transition-state theory on HSE06-D3(BJ)//r2SCAN+rVV10 predicts that the reaction H* + H* → H2(g) (recombinative desorption) at two bonded surface atoms (Ga-H and N-H) on otherwise clean GaN(10-10), with one In atom in the nearest like top site that isn't bonded to the site (in-plane supercell area 1.32 nm²) (remark: r2SCAN+rVV10 missed its lab check on barriers) has a lg(k/s⁻¹) at 700 °C of 1.0, a lg(k/s⁻¹) at 900 °C of 3.1 and a lg(k/s⁻¹) at 1100 °C of 4.7.